Simulation summary

When C$_{2}$PbSi (P3m1) is calculated with GGA-PBE, the lattice constant a is 3.416 Å, the lattice constant c is 11.38 Å, the density is 7.486 g/cm³, the mean distance to the nearest neighbour is 2.016 Å and the shortest distance between two atoms is 1.860 Å.
We ran GGA-PBE on a Si-on-Al substitution (Si$_\text{Al}$) in AlGaNP (R3m) (1 in every 7 substituted) and found that its lattice constant a is 3.490 Å, its lattice constant c is 17.83 Å, its mean distance from the doped site to its 3 nearest neighbours is 1.921 Å and its change in volume per atom is 0.098 %.
We ran DFT-LDA on CaMg$_{3}$O$_{8}$ (R$\bar{3}$) and found that its lattice constant a is 6.911 Å and its lattice constant c is 8.533 Å.
When CuPt-ordered AlInP$_{2}$ is calculated with GGA-PBEsol, the lattice constant a is 4.009 Å and the lattice constant c is 19.65 Å.